{"compound": "PbGe2C", "space_group": "P3m1", "system": "-2% biaxial strain in the (0001) plane", "method": "LDA", "DOS near E_F (about ±0.2 eV) [states/eV per atom]": 0.445, "mean Fermi speed [10⁵ m/s]": 5.685}
{"compound": "AlB₃Sb₄", "space_group": "Imm2, No. 44", "method": "LAK", "DOS near E_F (about ±0.2 eV) [states/eV per atom]": 0.242}